Computed values

When Bi on Si's site next to a vacancy of Si in 4H-SiC [P63mc] (in the lowest form on its migration path) is calculated with DFT-r2SCAN (remark: a rival form or path lies close; the supercell may bias an open shell's anisotropy; not checked against measurements), the algebraically smallest eigenvalue of P<sub>ij</sub>, the elastic dipole tensor, in the -2 charge state with E<sub>F</sub> at the valence-band edge (positive if the crystal expands) is -6.5 eV, the P<sub>2</sub> (principal elastic dipole components ordered P<sub>1</sub> ≤ P<sub>2</sub> ≤ P<sub>3</sub>, positive = expansive), q = -2, E<sub>F</sub> = E<sub>VBM</sub> is 13.7 eV and the largest principal value of the elastic dipole tensor in charge state -2 with the Fermi level at the VBM (positive for lattice expansion) is 19.7 eV.